Simulation summary

O-transfer step from adsorbed CFO to the Ru(0001) surface, CFO* → CF* + O* by r²SCAN+rVV10//rev-vdW-DF2 (remark: not checked against measurements) -> reaction energy (each species adsorbed separately) -1.05 eV
AlHCl_ad → AlCl_ad + H_ad on Al-terminated γ-TiAl (110) by rev-vdW-DF2 (remark: this method puts whole depositions too far uphill) -> reaction energy (each species adsorbed separately) -0.51 eV
Al(CH$_3$)F$_2$* fragmentation step giving AlF$_2$* + CH$_3$* on an Mo(110) slab by r²SCAN+rVV10//rev-vdW-DF2 (remark: this method puts whole depositions too far uphill) -> reaction energy (each species adsorbed separately) -0.29 eV
bare W(110) surface, reaction [C2H5O]* + Hf(MeCp)2Me(OMe) → Me* + [C2H5O]Hf(MeCp)2(OMe) (Hf(MeCp)2Me(OMe) = methoxo(methyl)bis(methylcyclopentadienyl)hafnium) at a full inhibitor layer of ethanol (bound by EtOH → C2H5O* + ½ H2; 6.7 per nm²), 1.48 nm² of surface per supercell by optB88-vdW//r²SCAN+rVV10 (remark: not checked against measurements) -> reaction energy (from the separated reactants to the adsorbed products) -0.44 eV
the reaction chain-C6* → CCCCC* + C* on Ni/Si-terminated NiSi(111), chain-C6: a chain of bare carbon atoms by rev-vdW-DF2 (remark: not checked against measurements; the surface itself rearranges) -> reaction energy (each species adsorbed separately) 0.12 eV
a-SiO$_2$ with a surface OH coverage of 4.1 per nm², reaction O-H* + Hf(MeCp)2Me(OMe) → O-Hf(MeCp)2Me* + MeOH (Hf(MeCp)2Me(OMe) = methoxo(methyl)bis(methylcyclopentadienyl)hafnium) at a full inhibitor layer of (dimethylamino)trimethylsilane (bound by SiMe3(NMe2) + H* → SiC3H9* + C2H7N; 2.8 per nm²), less one molecule per cell,, 1.45 nm² of surface per supercell by optB88-vdW//r²SCAN+rVV10 (remark: not checked against measurements; one patch of a glass that a learned potential made; the separated products may be too high; the slab has a lower form) -> reaction energy (from the separated reactants to the separated products) 0.07 eV
Rh(111): cyclo[C(CF$_3$)CHC(CF$_3$)OSiHO]* → cyclo[C(CF$_3$)CHC(CF$_3$)OSiO]* + H* by r²SCAN+rVV10//rev-vdW-DF2 (remark: not checked against measurements; the slab's lower magnetic state isn't used) -> reaction energy (each species adsorbed separately) 0.20 eV
a-HfO$_2$ with a surface OH coverage of 6.7 per nm², reaction O-H* + Hf(MeCp)2Me(OMe) → O-Hf(MeCp)2Me* + MeOH (Hf(MeCp)2Me(OMe) = methoxo(methyl)bis(methylcyclopentadienyl)hafnium) at a full inhibitor layer of bis(dimethylamino)dimethylsilane (bound by SiMe2(NMe2)2 + H* → SiC4H12N* + C2H7N; 1.7 per nm²), less one molecule per cell,, 1.19 nm² of surface per supercell by HSE06-D3(BJ)//r²SCAN+rVV10 (remark: not checked against measurements; a spectator ligand has slipped on or left its metal; one patch of a glass that a learned potential made) -> reaction energy (from the separated reactants to the adsorbed products) -0.72 eV